Q: What does HSE06 hybrid DFT give for Ba2SrUO6 [Fm-3m] (carriers: electrons) (remark: or more)?
A: The HSE06 electron effective mass along the lightest direction without SOC is 50 m_e and the maximum eigenvalue of the non-SOC HSE06 electron effective mass tensor is 50 m_e.

In experiments on SnO2 (P42/mnm), the thermal conductivity is 51.4 W/(m K) (tetragonal, single crystal, along c, 298 K, laser flash).
Task: estimate the HSE06 hybrid DFT result for rutile tin dioxide (temperature: 300).
Answer: HSE06 lattice thermal conductivity κ_lat in the c direction at room temperature from the phonon Boltzmann equation 61.22 W m⁻¹ K⁻¹

Task: estimate the r2SCAN meta-GGA result for the (101) surface of Hf2Ti2C3 (hafnium titanium carbide) [No. 12].
Answer: electron work function 3.49 eV

Task: estimate the r2SCAN+rVV10 result for Cu2TiSe3 (copper titanium selenide) [No. 12].
Answer: bulk modulus B_0 61 GPa

Task: estimate the r2SCAN meta-GGA result for CaNi4O8 (calcium nickel oxide) [No. 166].
Answer: atomic volume 11.9 Å^3/atom

Q: What does r2SCAN+rVV10 give for perovskite calcium hafnate?
A: The ρ is 7.03 g/cm^3, the decomposition energy (negative if stable) is -38 meV per atom and the atomization energy per atom is 7.20 eV atom⁻¹.

Task: estimate the r2SCAN meta-GGA result for intermetallic MgNbPd6 [No. 225].
Answer: G 83 GPa and Young's modulus 217 GPa

Q: What does r2SCAN meta-GGA give for the (11-20) surface of intermetallic LaAu2Zn3 [No. 191]?
A: The E_surf is 1.05 J m⁻².

Task: estimate the r2SCAN+rVV10 result for the (131) surface of La3AlS6 (lanthanum aluminum sulfide) [No. 36].
Answer: E_surf 0.77 J m⁻²

Task: estimate the r2SCAN+rVV10 result for intermetallic MgAl [No. 123].
Answer: bulk modulus B_0 61 GPa

Task: estimate the r2SCAN meta-GGA result for YRu2SiC [Cmcm].
Answer: atomic volume 14.9 Å^3/atom

Task: estimate the Boltzmann equation in the hybrid HSE06 result for Ba4PtO6 (barium platinum oxide) [No. 167].
Answer: relative coherence contribution to the lattice thermal conductivity at room temperature (BTE, HSE06) 12.69 %, HSE06 Boltzmann-transport lattice thermal conductivity anisotropy (highest/lowest direction) at room temperature 1.20, LTC in the most thermally resistive direction at room temperature from the phonon Boltzmann equation at the HSE06 level 2.43 W m⁻¹ K⁻¹, phonon ⟨Γ/ω⟩ at room temperature (HSE06, BTE) 2.22 % and average lattice thermal conductivity at room temperature (HSE06) 2.59 W m⁻¹ K⁻¹

Task: estimate the HSE06 hybrid DFT result for ilmenite-type MgGeO3 [R-3].
Answer: phonon thermal conductivity in the direction of highest conductivity at room temperature from HSE06 Boltzmann transport calculations 17.60 W m⁻¹ K⁻¹

Q: What does DFT (PBEsol) give for Sc5SbSe4 [No. 71] (wavelength: 555, thickness: 200)?
A: The smallest principal value of ħω_p is 3.92 eV, the intermediate principal plasma energy normalized to the largest is 0.93, the R(555 nm) is 30 %, the localized surface plasmon resonance quality factor −ε_1/ε_2 at 555 nm is 0.00, the CIE 1976 lightness (L*) is 61.6 and the a* (CIE 1976 L*a*b*) is 0.00.

Q: What does Boltzmann equation in r2SCAN+U give for ilmenite-type CuVO3 [R-3]?
A: The wave-like tunneling fraction of the lattice thermal conductivity at room temperature from the Boltzmann transport equation with r2SCAN+U is 15.00 %, the ratio of maximum to minimum directional lattice thermal conductivity at room temperature from the Boltzmann transport equation with r2SCAN+U is 1.90, the lattice thermal conductivity along the least conductive direction at room temperature (BTE, r2SCAN+U) is 2.20 W m⁻¹ K⁻¹, the average phonon linewidth-to-frequency ratio at room temperature from the Boltzmann transport equation with r2SCAN+U is 4.70 % and the mean phonon thermal conductivity κ_ph at room temperature calculated using r2SCAN with a Hubbard U correction is 3.50 W m⁻¹ K⁻¹.

Q: What does HSE06 hybrid DFT give for La2AgP2O [No. 12]?
A: The calculated E_g (direct) is 0.66 eV, the bandgap calculated with spin–orbit coupling (SOC) is 0.60 eV, the ρ is 6.09 g/cm^3 and the decomposition energy (negative if stable) is 26 meV per atom.